Simulation summary

Al2SSe2 (space group I41md), at 1 GPa by HSE06 hybrid DFT -> lattice constant a 6.915 Å, length of lattice vector c 11.08 Å, density ρ 3.057 g/cm^3, mean nearest-neighbour distance 2.279 Å, minimum first-shell coordination distance d_min of S 2.200 Å, maximum distance from S to its first-shell neighbors 2.200 Å